First-principles data

Within DFT-LDA, a (010) film of MgHgS2 (about 9 Å thick (on the ordered crystal's own axes)) is found to have an IP of 5.92 eV.